formula, space group, system, functional, longest center-to-vertex distance in the As coordination polyhedron [Å], out-of-plane strain ε_⊥ for the (001) orientation [%]
arsenic sulfoiodide (AsSI), Pnma, under biaxial strain of +2% in the (001) plane, r²SCAN+D3(BJ), 2.573, -1.262
In5PAs4, Cm, under biaxial strain of -4.5% in the (001) plane, DFT-r2SCAN, 2.628, 4.197